| crystal | symmetry | case | theory | result |
|---|---|---|---|---|
| C2I4O2Pt2 | C2/c, No. 15 | - | r2SCAN+rVV10 | calculated min. direct gap 1.889 eV |
| LaScAl2O6 | Imm2, No. 44 | -1.6% biaxial strain in the (001) plane | r2SCAN meta-GGA | calculated min. direct gap 4.086 eV |
| C10H8Br2Cl2N2Pt | P-1, No. 2 | - | HSE06+D3(BJ) | calculated min. direct gap 3.372 eV |
| Cu3BrI2 | Imm2, No. 44 | - | B3PW91 | calculated min. direct gap 2.757 eV |
| ZrS2 | P63mc, No. 186 | +0.5% biaxial strain in the (0001) plane | HSE06+D3 | calculated min. direct gap 2.553 eV; hole effective mass (harmonic mean over directions) 0.845 m_0; strain-induced change in total energy 0.504 meV per atom; average in-plane stress (tensile positive) 0.781 GPa |
| C7H8O2Te | P-1 | -1.5% uniaxial strain along [010] | HSEsol | calculated min. direct gap 2.932 eV |
| Hf2PtS2Se4 | Cm, No. 8 | -1% uniaxial strain along [001] | HSE06+D3(BJ) | calculated min. direct gap 1.645 eV |
| TiZr3S4Se4 | P3m1, No. 156 | -1% uniaxial strain along [1-100] | HSEsol | calculated min. direct gap 0.860 eV |
| Ca2AlTaO6 | Fm-3m, No. 225 | on the lattice of Sr2AlTaO6 | HSE06 hybrid DFT | calculated min. direct gap 5.130 eV; 50th-percentile optical transition energy 10.28 eV |
| ordered Si0.5Ge0.4Sn0.1 | Imm2, No. 44 | -2.4% uniaxial strain along [001] | HSE06 hybrid DFT | calculated min. direct gap 0.547 eV; strain-induced change in total energy 4.515 meV per atom; uniaxial stress σ (positive in tension) -2.696 GPa |
| monoclinic tetrathiafulvalene (C6H4S4) | - | - | HSE06+D3(BJ) | calculated min. direct gap 2.180 eV; hole effective mass (harmonic mean over directions) 1.954 m_0 |
| B4BiAsSb2 | Amm2 | +1.6% biaxial strain in the (001) plane, other dimensions held | B3PW91 | calculated min. direct gap 1.495 eV; 50th-percentile optical transition energy 5.716 eV |